Calculated properties

r2SCAN gives Cs<sub>2</sub>Rb<sub>2</sub>K<sub>4</sub>PdPt<sub>3</sub>Te<sub>8</sub> (#1) (remark: doubtful) a mean electron effective mass of 0.54 m_e.
AK13 gives Cd<sub>6</sub>ZnHg<sub>3</sub>Se<sub>2</sub>Te<sub>8</sub> (#6) a mean electron effective mass of 0.12 m_e.
rVV10 gives a sheet of Re2SSeTe2 (P-1) (3 layers) (remark: doubtful) a mean electron effective mass of 1.48 m_e.
WC predicts that RbMgSb (#129) has a mean electron effective mass of 0.11 m_e.
MGGAC predicts that Cd<sub>2</sub>Hg<sub>2</sub>SiGeSe<sub>8</sub> (#5) has a mean electron effective mass of 0.21 m_e.
LDA gives a 2D form of ZrSnS<sub>4</sub> (#15) (1-layer slab) a mean electron effective mass of 0.55 m_e.
r2SCAN+D3(BJ) predicts that a sheet of At2Br (C2) (3 layers) has a mean electron effective mass of 0.63 m_e.
HSE06+D3(BJ) gives a 2D form of AcFBrI (#160) (3L) a mean electron effective mass of 0.52 m_e.
HISS gives Sn<sub>3</sub>S<sub>5</sub>Se (#157) a mean electron effective mass of 0.43 m_e.
HSE06 predicts that Cs<sub>2</sub>TiClBr<sub>5</sub> (#107) has a mean electron effective mass of 2.36 m_e.
r2SCAN gives KRb₂Tl₃I₆ (C2/m, No. 12) a mean electron effective mass of 0.44 m_e.
HSE12s predicts that a 2D form of NbSe<sub>2</sub>IBr (#2) (4L) has a mean electron effective mass of 1.43 m_e.